Computed values

r2SCAN with HSE06 band edges run on ordered Ba₀.₅Sr₀.₅O (space group No. 166), Ba_Sr finished: zero-phonon line for electron capture in charge state +1 = 3.33 eV, reorganisation energy λ for electron capture by a centre of charge +1 = 0.39 eV, PL peak position for radiative electron capture by the +1 charge state = 2.93 eV, PL FWHM (300 K, electron capture, initial charge +1) = 0.34 eV
r2SCAN with HSE06 band edges run on Li₄UO₅ (lithium uranium oxide) (space group No. 87), Ta_U finished: zero-phonon line for electron capture in charge state 0 = 2.86 eV, reorganisation energy λ for electron capture by a centre of charge 0 = 1.23 eV, average vibrational quantum for electron capture by a centre of charge 0 = 57 meV, lower limit of the Huang-Rhys parameter for electron capture at q = 0 = 21.7, configuration-coordinate crossing-point barrier for electron capture by the 0 charge state = 0.54 eV, PL peak position for radiative electron capture by the 0 charge state = 1.63 eV
r2SCAN with HSE06 band edges run on CuMg₂AlSe₄ (copper magnesium aluminum selenide) (space group No. 121), Mg_Al (remark: further charges may be stable) finished: zero-phonon line for electron capture in charge state 0 = 2.09 eV, reorganisation energy λ for electron capture by a centre of charge 0 = 0.14 eV, PL peak position for radiative electron capture by the 0 charge state = 1.95 eV, PL FWHM (300 K, electron capture, initial charge 0) = 0.20 eV
RPA+ on HSE06's orbitals run on bulk 2H-WS₂, B interstitial migration, singly negative (remark: The program warned of gap_may_close; this method missed its lab check) finished: (0 0 1) in-plane migration barrier = 1.48 eV
r2SCAN+rVV10 with HSE06 band edges run on BaLaAgSe2S (space group Cmcm), Sr on Ag's site finished: transition level ε(+1/0) measured from the VBM = 2.26 eV, transition level ε(+1/0) measured down from the CBM = 0.05 eV
r2SCAN run on Mn-Co-Rh-Ga compound MnCoRhGa (space group No. 216), (110)-oriented surface, top layer MnCoRhGa, then MnCoRhGa finished: Mn magnetic moment (topmost sites, within atomic spheres) = 3.94 Bohr magnetons, Co magnetic moment (topmost sites, within atomic spheres) = 1.68 Bohr magnetons
r2SCAN run on TiNbC2 (space group P4/mmm), (001) surface, ending in TiC over NbC and, on the other side, ending in NbC over TiC finished: average surface energy of the two slab faces = 1.63 J/m^2, average tensile surface stress (τ11 + τ22)/2 = 3.4 N/m
HSE06 run on InSiSe3 (space group P-31m), (10-12) surface, ending in Se over Se, InSi, Se and Se, from the bulk band edges finished: conduction band minimum below the vacuum level = 4.7 eV
r2SCAN run on LaAlO₃ (lanthanum aluminum oxide) (space group No. 74), (110)-oriented surface, top layer half a plane of LaO₃, then Al finished: La surface-atom displacement along the outward normal, referenced to the slab center = 0.07 Å
r2SCAN run on K₂Sn₂O₃ (potassium tin oxide) (space group No. 199), (100)-oriented surface, top layer K₄O₂, then O, from the bulk band edges (remark: The ionisation energy lies outside the usual range, so it may be wrong) finished: conduction band minimum below the vacuum level = 0.0 eV
r2SCAN+rVV10 run on MnAl₂Te₄ (manganese aluminum telluride) (space group No. 121), (103)-oriented surface, top layer Te, then Al finished: surface energy = 0.5 J/m^2
r2SCAN+U run on K₂PbNiN₆O₁₂(100) (space group No. 202), top layer 2 O, then half a plane of K and N, from the bulk band edges finished: VBM depth below vacuum = 5.7 eV